Simulation summary

ordered InP0.5As0.5 in P3m1; GGA-PBEsol; elastic constant C44 23.38 GPa; Poisson's ratio (Hill average) 0.297; Vickers hardness (empirical estimate) 4.277 GPa; longitudinal speed of sound in a polycrystal 4.338 km/s; transverse speed of sound in a polycrystal 2.333 km/s; elastic Debye temperature 259.2 K
Zn6TeS5 in P31m; PET-OMat-S+D3(BJ) (machine-learned potential); elastic constant C44 23.71 GPa; Poisson's ratio (Hill average) 0.316; longitudinal speed of sound in a polycrystal 4.889 km/s; transverse speed of sound in a polycrystal 2.536 km/s; elastic Debye temperature 307.5 K
Lu4ZrSn3O14 in R-3m; MACE-MPA-0 (machine-learned potential); elastic constant C44 112.1 GPa; Poisson's ratio (Hill average) 0.277; longitudinal speed of sound in a polycrystal 6.349 km/s; transverse speed of sound in a polycrystal 3.526 km/s; elastic Debye temperature 501.6 K
Hg3STe2 in P3m1, in the Cd3STe2 lattice; PET-OMAD-S (machine-learned potential); elastic constant C44 8.93 GPa; Poisson's ratio (Hill average) 0.401; longitudinal speed of sound in a polycrystal 2.781 km/s; transverse speed of sound in a polycrystal 1.131 km/s; elastic Debye temperature 121.5 K
PbMgPF in P4/nmm; r²SCAN+rVV10; elastic constant C44 0.08 GPa
La2CI2 in P-3m1; SevenNet-l3i5+D3(BJ) (machine-learned potential); elastic constant C44 6.66 GPa; Poisson's ratio (Hill average) 0.301
Ta2W3Ti2 in R-3m; EAM (force field); elastic constant C44 77.95 GPa; Poisson's ratio (Hill average) 0.309; longitudinal speed of sound in a polycrystal 4.769 km/s; transverse speed of sound in a polycrystal 2.507 km/s; elastic Debye temperature 325.3 K
MgZn4S2Se3 in R3m; PET-OMat-S (machine-learned potential); elastic constant C44 21.27 GPa; Poisson's ratio (Hill average) 0.304; longitudinal speed of sound in a polycrystal 4.643 km/s; transverse speed of sound in a polycrystal 2.462 km/s; elastic Debye temperature 288.8 K
Nb3TiSi2Sn2 in P3m1; PET-OMAD-S (machine-learned potential); elastic constant C44 117.5 GPa; Poisson's ratio (Hill average) 0.304; longitudinal speed of sound in a polycrystal 5.294 km/s; transverse speed of sound in a polycrystal 2.811 km/s; elastic Debye temperature 353.0 K
ScSb in P63/mmc; PET-OMat-S (machine-learned potential); elastic constant C44 56.03 GPa; Poisson's ratio (Hill average) 0.274; longitudinal speed of sound in a polycrystal 4.546 km/s; transverse speed of sound in a polycrystal 2.537 km/s; elastic Debye temperature 283.1 K
B4P2AsSb in P3m1; GGA-PBEsol; elastic constant C44 100.2 GPa; Poisson's ratio (Hill average) 0.184; Vickers hardness (empirical estimate) 16.97 GPa; longitudinal speed of sound in a polycrystal 7.936 km/s; transverse speed of sound in a polycrystal 4.939 km/s; elastic Debye temperature 679.0 K
Hg2Mg2SeTe3 in P3m1; PET-OMat-S (machine-learned potential); elastic constant C44 10.62 GPa; Poisson's ratio (Hill average) 0.345; longitudinal speed of sound in a polycrystal 3.054 km/s; transverse speed of sound in a polycrystal 1.487 km/s; elastic Debye temperature 153.3 K
AuIn3Sb2Te2 in P-4m2; r²SCAN; elastic constant C44 24.58 GPa; Poisson's ratio (Hill average) 0.320; longitudinal speed of sound in a polycrystal 3.335 km/s; transverse speed of sound in a polycrystal 1.716 km/s; elastic Debye temperature 176.0 K
Ba5Sb2OSe in P4/mmm; SevenNet-0 (machine-learned potential); elastic constant C44 14.30 GPa; Poisson's ratio (Hill average) 0.287; longitudinal speed of sound in a polycrystal 3.118 km/s; transverse speed of sound in a polycrystal 1.703 km/s; elastic Debye temperature 167.4 K
Ti8PdAuZn2 in I4/mmm; PET-OMAD-S (machine-learned potential); elastic constant C44 90.30 GPa; Poisson's ratio (Hill average) 0.354; longitudinal speed of sound in a polycrystal 4.936 km/s; transverse speed of sound in a polycrystal 2.347 km/s; elastic Debye temperature 312.6 K
CdHg3ZnTe5 in R3m; MACE-MPA-0+D3(BJ) (machine-learned potential); elastic constant C44 11.02 GPa; Poisson's ratio (Hill average) 0.356; longitudinal speed of sound in a polycrystal 2.892 km/s; transverse speed of sound in a polycrystal 1.368 km/s; elastic Debye temperature 141.6 K
RhAgF6 in R-3; SevenNet-0 (machine-learned potential) (remark: doubtful: it relaxed to a cell whose proportions differ from the given one's by over 8%); elastic constant C44 11.00 GPa; Poisson's ratio (Hill average) 0.280; longitudinal speed of sound in a polycrystal 2.286 km/s; transverse speed of sound in a polycrystal 1.263 km/s; elastic Debye temperature 168.3 K
Cu5Zn2Al in I4/mmm; MACE-MPA-0 (machine-learned potential); elastic constant C44 78.91 GPa; Poisson's ratio (Hill average) 0.348; longitudinal speed of sound in a polycrystal 4.692 km/s; transverse speed of sound in a polycrystal 2.264 km/s; elastic Debye temperature 324.4 K
LiNbO3-type zinc tin trioxide in R3c; rigid-ion Morse (force field); elastic constant C44 97.84 GPa; Poisson's ratio (Hill average) 0.270; longitudinal speed of sound in a polycrystal 6.665 km/s; transverse speed of sound in a polycrystal 3.741 km/s; elastic Debye temperature 556.8 K
Ga5C3N in P6_3mc, in the Al5C3N lattice; PET-MAD-S 1.6+D3(BJ) (machine-learned potential); elastic constant C44 100.5 GPa; Poisson's ratio (Hill average) 0.281; longitudinal speed of sound in a polycrystal 7.533 km/s; transverse speed of sound in a polycrystal 4.161 km/s; elastic Debye temperature 617.2 K
TaGe in Fm-3m; AM05; elastic constant C44 27.40 GPa; Poisson's ratio (Hill average) 0.326; longitudinal speed of sound in a polycrystal 4.596 km/s; transverse speed of sound in a polycrystal 2.337 km/s; elastic Debye temperature 299.6 K
Cd3Zn2S3Te2 in I-4m2; PET-OMAD-S (machine-learned potential); elastic constant C44 24.40 GPa; Poisson's ratio (Hill average) 0.342; longitudinal speed of sound in a polycrystal 3.915 km/s; transverse speed of sound in a polycrystal 1.917 km/s; elastic Debye temperature 216.7 K
CrCo8 in I4/mmm; SevenNet-0 (machine-learned potential); elastic constant C44 85.26 GPa; Poisson's ratio (Hill average) 0.299; longitudinal speed of sound in a polycrystal 4.690 km/s; transverse speed of sound in a polycrystal 2.513 km/s; elastic Debye temperature 379.5 K
GeBi2Se4 in R-3m; PET-OMat-S (machine-learned potential); elastic constant C44 8.39 GPa; Poisson's ratio (Hill average) 0.367; longitudinal speed of sound in a polycrystal 2.674 km/s; transverse speed of sound in a polycrystal 1.227 km/s; elastic Debye temperature 138.2 K